| compound | system | functional | remark | log10(rate on Ru(0001) / rate on hydroxylated Si₃N₄) at 150 °C | log10(rate on Ru(0001) / rate on hydroxylated Si₃N₄) at 250 °C | log10(rate on Ru(0001) / rate on hydroxylated Si₃N₄) at 350 °C |
|---|---|---|---|---|---|---|
| bare Ru(0001) compared with β-Si₃N₄(0001) terminated by 6.0 OH and 6.0 NH groups per nm² | initial uptake of bis(ethylcyclopentadienyl)ruthenium after the inhibitor bis(dimethylamino)dimethylsilane (100 Pa; a full layer wherever it stays), at 10 Pa precursor | transition-state theory on r2SCAN+rVV10 (no better than guessing on published processes) | this method missed its lab check on sticking probabilities; first steps on ideal surfaces, not a film's selectivity; the slab has a lower form; this approach missed its lab check on selectivity; uptake on Ru(0001) is rough; uptake on hydroxylated Si3N4 may be too low | 43.3 | 34.9 | 29.3 |